{"formula": "AlIn2GaS2Se4", "sg": "P1", "xc": "DFT (PBEsol)", "formation energy [eV per atom]": -0.6}
{"formula": "Mg₂Cd₂Se₂TeS", "sg": "P1", "xc": "DFT (PBEsol)", "formation energy [eV per atom]": -0.8}
{"formula": "RbBiSTe", "sg": "R3m", "xc": "DFT (PBEsol)", "formation energy [eV per atom]": -0.7}
{"formula": "Cu₂O", "sg": "Pn3̄m", "xc": "r2SCAN+rVV10", "formation energy [eV per atom]": -0.5, "measured": "formation enthalpy -168.6 kJ/mol (cubic)"}